Calculated properties

| formula | case | functional | remark | result |
|---|---|---|---|---|
| bare rhodium (111) substrate | band of the symmetric Rh-N stretch of NH2 bonded to two Rh (2 modes per cell) at the reacting site after the step N2H4 → NH2* + NH2* (N2H4 dissociates at its N-N bond), 1.0 nm² cell | DFT (PBEsol) | not checked against measurements; the product may have lower forms | infrared intensity (per cell, field normal to the surface) 0.2 km/mol |
| bare Mo(110) | band of the bend of SiH bonded to four Mo (the lower in wavenumber of 2 such; one mode per cell) at the reacting site before the step SiH2* → SiH* + H* (earlier: SiH4 dissociates at its bond to H, then the fragment gives H to the face), 1.1 nm² cell | DFT (PBEsol) | not checked against measurements | infrared intensity (per cell, field normal to the surface) 0.0 km/mol |
| (101)-oriented alpha-cristobalite SiO2 with 4.9 Q3 Si-OH surface sites per nm² | band of the rock of CH3 bonded to Si (mixed with the antisymmetric Si-C stretch of CH3 bonded to Si; motion of the slab's own bonds; the 3rd highest in wavenumber of 3 such; 2 modes per cell) at the reacting site before the step O-SiMe3* + SiH(NMe2)3 → O-SiH(NMe2)2* + SiMe3(NMe2) (earlier: SiMe3(NMe2) binds at O-H and loses NMe2 as HNMe2), 1.6 nm² cell | DFT (PBEsol) | not checked against measurements; less sure, as it couples to atoms that were held; rough, from few k-points | infrared intensity (per cell, summed over both in-plane directions) 6.3 km/mol |
| GaN(10-10), with one NH2 on each top Ga and one H on each top N | band of the wag of NH2 bonded to Ga (one mode per cell) at the reacting site after the step N-H* + SiMe3(NMe2) → N-SiMe3* + HNMe2, 1.0 nm² cell | r2SCAN+rVV10 | not checked against measurements; the product may have lower forms | infrared intensity (per cell, field normal to the surface) 0.2 km/mol |
| otherwise H-covered Si(111) | band of the symmetric P-H stretch of PH2 bonded to Si (one mode per cell) at the reacting site after the step PH3(g) → PH2* + H* (at two neighbouring top atoms (bare Si and bare Si)), 1.2 nm² cell | r2SCAN+rVV10 | not checked against measurements; the product may have lower forms | infrared intensity (per cell, field normal to the surface) 2.6 km/mol |
| (0001) surface of β-Si3N4 bearing 6.0 NH2 and 6.0 NH per square nanometer | band of the antisymmetric C-H stretch of CH3 bonded to C (2 modes per cell) at the reacting site after the step N-Hf(NH2)(NEtMe)2* + NH3 → N-Hf(NH2)2(NEtMe)* + HNEtMe (earlier: Hf(NEtMe)4 binds at N-H and loses NEtMe as HNEtMe, then NH3 replaces the grafted group's NEtMe with NH2, releasing HNEtMe), 1.5 nm² cell | DFT (PBEsol) | not checked against measurements; the product may have lower forms; rough, from few k-points | infrared intensity (per cell, summed over both in-plane directions) 26 km/mol |
| InGaZnO4 (amorphous, surface OH: 6.9 nm⁻²) | band of the bend of OH bonded to two Zn (mixed with the twist of SiH2 bonded to two O; one mode per cell) at the reacting site after the step O-H* + O-SiH2(NHtBu)* → (O)2SiH2* + tBuNH2 (earlier: SiH2(NHtBu)2 binds at O-H and loses NHtBu as tBuNH2), 1.2 nm² cell | DFT (PBEsol) | not checked against measurements; one small patch, and a learned potential made the glass; the product may have lower forms | infrared intensity (per cell, field normal to the surface) 4.9 km/mol |
| Ge(100)-(2×1)-H phase with all dimers doubly occupied as H–Ge–Ge–H | band of the bend of GeH bonded to three Ge (6 modes per cell) at the reacting site after the step Ge-H* + Hf(NMe2)4 → Ge-Hf(NMe2)3* + HNMe2, 1.3 nm² cell | r2SCAN+rVV10 | not checked against measurements; the product may have lower forms | infrared intensity (per cell, field normal to the surface) 0.9 km/mol |
| hydroxylated monoclinic HfO2(-111), with 2.3 terminal OH and 2.3 bridging OH per nm² | band of the bend of OH bonded to two Hf (the lower in wavenumber of 2 such; one mode per cell) at the reacting site before the step O-H* + AlMe3 → O-AlMe2* + CH4, 1.3 nm² cell | DFT (PBEsol) | not checked against measurements | infrared intensity (per cell, field normal to the surface) 25 km/mol |
| bare cobalt (0001) substrate | band of the symmetric Co-Cl stretch of Cl bonded to three Co (mixed with the motion of the slab's own bonds; one mode per cell) at the reacting site after the step HfCl4 → HfCl3* + Cl*, 0.8 nm² cell | rev-vdW-DF2 | not checked against measurements; the product may have lower forms | infrared intensity (per cell, field normal to the surface) 1.1 km/mol |
| bare Ru(0001) | band of the C-H stretch of CH3 bonded to Ru and Si (the lower in wavenumber of 2 such; 2 modes per cell) at the reacting site before the step SiMe3* → SiMe2* + Me* (earlier: SiMe3(NMe2) dissociates at its bond to NMe2), 1.0 nm² cell | r2SCAN+rVV10 | not checked against measurements | infrared intensity (per cell, field normal to the surface) 0.3 km/mol |
| hydroxylated α-Al2O3(0001) with a bridging OH density of 15.3 nm⁻² | band of the Hf-O stretch of OH bonded to Hf (mixed with the motion of the slab's own bonds; 3 modes per cell) at the reacting site before the step O-H* + O-Hf(OH)3* → (O)2Hf(OH)2* + H2O (earlier: HfCl4 binds at O-H and loses Cl as HCl, then H2O replaces the grafted group's Cl with OH, releasing HCl (three times)), 1.4 nm² cell | r2SCAN+rVV10 | not checked against measurements; less sure, as it couples to atoms that were held | infrared intensity (per cell, field normal to the surface) 61 km/mol |